[TPSS] zinc-blende BP (space group F-43m), at 4 GPa: CBM effective mass = 0.30 m0; vs expt.: BP (zincblende, F-43m) at ambient pressure: electron mass = 0.67 m_e (300 K)
[r2SCAN+D3(BJ)] tetragonal KNaTe (space group P4/nmm): CBM effective mass = 0.25 m0
[DFT (PBEsol)] ScGaAlN3 (space group P3m1): CBM effective mass = 0.46 m0
[DFT (PBE)] zinc-blende aluminum arsenide (space group F4̄3m): CBM effective mass = 0.32 m0; vs expt.: electron mass = 0.71 m_e (zinc blende, density-of-states)
[DFT (PBE)] trigonal GaBPSb (space group P3m1): CBM effective mass = 0.42 m0
[DFT (PBEsol)] orthorhombic Na₅LiS₃ (space group Imm2): CBM effective mass = 0.29 m0
[DFT (PBE)] rock-salt magnesium sulfide, P = 5 GPa: CBM effective mass = 0.34 m0
[revPBE] zinc-blende ZnSe: CBM effective mass = 0.11 m0; vs expt.: electron mass = 0.16 m_e (zone-centre band edge, estimated for 0 K)
[GLLB-SC] trigonal TiSiC₂ (space group P3m1), under uniaxial strain of -2% in the [0001] direction: CBM effective mass = 0.33 m0
[DFT-LDA] antifluorite Rb2Se (space group Fm-3m): CBM effective mass = 0.29 m0
[DFT (PBEsol)] rutile magnesium fluoride (space group P4₂/mnm), under uniaxial strain of +2% in the [001] direction: CBM effective mass = 0.52 m0
[PBEsol+D3] cubic InB₃N₄ (space group P4̄3m), biaxial ε_∥ = +1.5%, (001) plane: CBM effective mass = 0.95 m0
[WC] fluorite cadmium fluoride, with the lattice vectors of CaF₂: CBM effective mass = 0.37 m0; vs expt.: unstrained CdF2 (Fm-3m): electron mass = 0.4 m_e
[DFT (PBE)] rhombohedral aluminum carbide, P = 10 GPa: CBM effective mass = 0.35 m0
[DFT (PBE)] rock-salt BaS (space group Fm-3m), -1% biaxial strain in the (001) plane (remark: doubtful): CBM effective mass = 0.43 m0
[DFT (PBEsol)] trigonal yttrium oxyfluoride: CBM effective mass = 1.33 m0
[revTPSS] zinc-blende CdTe (space group F-43m), -3% uniaxial strain along [111]: CBM effective mass = 0.08 m0; vs expt.: unstrained CdTe (F-43m): electron mass = 0.1 m_e (298 K)
[DFT (PBEsol)] trigonal MgZnSSe (space group P3m1): CBM effective mass = 0.17 m0
[DFT (PBE)] tetragonal Mg₂ZnO₃ (space group I4/mmm), biaxial ε_∥ = +0.75%, (001) plane: CBM effective mass = 0.29 m0
[DFT (PBEsol)] tetragonal InAl₃Sb₂As₂ (space group P4̄m2): CBM effective mass = 0.08 m0
[PW91] trigonal ScInAlN₃ (space group P3m1): CBM effective mass = 0.54 m0
[DFT (PBEsol)] B1 cesium fluoride: CBM effective mass = 0.40 m0
[DFT (PBE)] B1 rubidium bromide: CBM effective mass = 0.39 m0
[r2SCAN+rVV10] calcite calcium carbonate (space group R3̄c), P = 5 GPa: CBM effective mass = 1.79 m0